Computed values

MnCoPd$_2$Ni$_8$ (P$\bar{1}$) by HSE (remark: doubtful: it includes the strain energy of another functional's geometry) -> excess enthalpy over a mechanical mixture of C2/m CoPdNi$_4$ and C2/m MnPdNi$_4$ -13.76 meV per atom